First-principles data

rock salt-type Al0.83Sc0.17N:La (2.08% of cations), zero pressure, one Al39Sc8LaN48 SQS by r2SCAN (remark: the same calculation in r2SCAN+rVV10 missed its lab check) => total energy relative to the wurtzite structure 316.1 meV per formula unit
non-polar orthorhombic (Pbcn) HfO2 with Y on 3.12% of the cation sites, Gd on 3.12% of the cation sites and compensating vacancies on 1.56% of the O sites, stress-free, one quasi-random Hf30YGdO63 cell by r2SCAN (remark: not checked against measurements) => E − E_Pca2_1 47.5 meV per formula unit